crystal & space group & case & theory & remark & result \\
\hline
MnFe$_2$B & I-4 & - & r²SCAN & - & electronic density of states near the Fermi level (within about 0.4 eV) 0.638 states/eV per atom; spin polarisation in the vicinity of the Fermi level -17.73 %; largest local magnetic moment (spin contribution) 2.712 μ_B \\
Fe3Ge & Fm-3m & Ag substituting for Fe (next to 4 Fe and 4 Ge), 4.17% Ag & MS1 & - & electronic density of states near the Fermi level (within about 0.4 eV) 0.695 states/eV per atom; spin polarisation in the vicinity of the Fermi level -16.57 %; cell spin magnetic moment 46.66 μ_B; largest local magnetic moment (spin contribution) 2.541 μ_B \\
BaGa4 & I4/mmm & - & r2SCAN-L & doubtful & electronic density of states near the Fermi level (within about 0.4 eV) 0.259 states/eV per atom \\
TiMnFe$_2$Ir$_2$Al$_2$ & P-4m2 & V$_\text{Ti}^{0}$ defect, 32-site supercell & r²SCAN & doubtful & electronic density of states near the Fermi level (within about 0.4 eV) 0.531 states/eV per atom; spin polarisation in the vicinity of the Fermi level -31.43 %; cell spin magnetic moment 33.66 μ_B; largest local magnetic moment (spin contribution) 3.642 μ_B \\
Ag$_{17}$Cu$_3$ & P1 & Li$_\text{Ag}$ defect (site 13 of 17), substituted fraction x = 1/34 & PBEsol & doubtful & electronic density of states near the Fermi level (within about 0.4 eV) 0.248 states/eV per atom \\
Ti$_4$Cu$_3$O$_{12}$ & Im-3 & - & r²SCAN & - & electronic density of states near the Fermi level (within about 0.4 eV) 0.300 states/eV per atom \\
NaCl-type scandium monosulfide & - & - & vdW-DF3-opt2 & - & electronic density of states near the Fermi level (within about 0.4 eV) 0.565 states/eV per atom \\
Y$_3$InO & P6$_3$/mmc & La$_\text{Y}$ defect, x_La = 16.7% & HLE17 & - & electronic density of states near the Fermi level (within about 0.4 eV) 1.055 states/eV per atom \\
beta-molybdenum diboride & - & Pd$_\text{Mo}$ defect, x_Pd = 7.14% & HSE06 & - & electronic density of states near the Fermi level (within about 0.4 eV) 0.199 states/eV per atom \\
In9SnBi2 & P4/mmm & neutral In vacancy (site 2 of 4), 24-atom cell & HSE06 & - & electronic density of states near the Fermi level (within about 0.4 eV) 0.469 states/eV per atom \\
RuCu$_8$Al$_3$ & P3m1 & V$_\text{Al}^{0}$ defect (next to 5 Cu and 3 Ru), 48-site supercell & r²SCAN & - & electronic density of states near the Fermi level (within about 0.4 eV) 0.378 states/eV per atom \\
TaNbAgS4 & - & neutral Ta vacancy in a sheet, 28-atom cell & HSE06 & - & electronic density of states near the Fermi level (within about 0.4 eV) 0.358 states/eV per atom \\
Mg$_7$Au & Fm-3m & Cd$_\text{Mg}$ defect (next to 12 Mg), substituted fraction x = 1/56 & MN12-SX & doubtful & electronic density of states near the Fermi level (within about 0.4 eV) 0.374 states/eV per atom \\
Ti$_5$IrGa$_2$ & I4/mmm & V$_\text{Ga}^{0}$ defect, 32-site supercell & HSE06 & - & electronic density of states near the Fermi level (within about 0.4 eV) 0.547 states/eV per atom \\
Ir2Cu3Al5 & C2/m & neutral Ir interstitial, 30-atom cell & rev-vdW-DF2 & - & electronic density of states near the Fermi level (within about 0.4 eV) 0.327 states/eV per atom \\
Zr$_2$PdNiCu$_2$Ga$_2$ & P-4m2 & V$_\text{Ni}^{0}$ defect, 32-site supercell & HSE06 & - & electronic density of states near the Fermi level (within about 0.4 eV) 0.317 states/eV per atom \\